{"formula": "luzonite Ga0.75Al0.25As", "sg": "P-43m", "case": "substitutional ruthenium impurity at the aluminum site (Ru_Al), atomically ordered alloy", "xc": "DD-RSH-CAM", "remark": "less sure for a partly filled d or f shell", "donor level (+/0) above E_v [eV]": 0.74, "donor level (+/0) below E_c [eV]": 1.15, "acceptor level (0/-) above E_v [eV]": 1.15, "acceptor level (0/-) below E_c [eV]": 0.74, "double acceptor level (-/2-) above E_v [eV]": 1.55, "double acceptor level (-/2-) below E_c [eV]": 0.35}
{"formula": "LaF3 (0001) surface", "case": "ligand transfer F* + MoO2Cl2 → Cl* + MoO2FCl, which hands Cl to a top La atom (originally bonded to 9 F), surface unit cell of 1.33 nm²", "xc": "RPBE//r2SCAN+rVV10", "remark": "r2SCAN+rVV10 missed its lab check on barriers; a higher saddle may lie on the way; a lower path may exist; other bonds change too", "transition-state energy relative to the adsorbed products [eV]": 0.27}
{"formula": "amorphous In-Ga-Zn oxide (In:Ga:Zn = 10:1:1)", "case": "O atom (bonded to 4 In at 2.12 to 2.27 Å) (the higher in coupling of 2 such), defect-free, quenched sample 7", "xc": "LAK on r2SCAN geometries", "remark": "such values missed their lab check; a learned potential made the glass", "electric quadrupole coupling constant C_Q of the O-17 nucleus [MHz]": -1.93}
{"formula": "Nb2N", "sg": "P-31m", "case": "substitutional beryllium impurity at the niobium site (Be_Nb)", "xc": "PBEsol on r2SCAN geometries", "remark": "not checked against measurements", "solution energy of Be relative to bulk Be and bulk Nb [eV]": 2.41}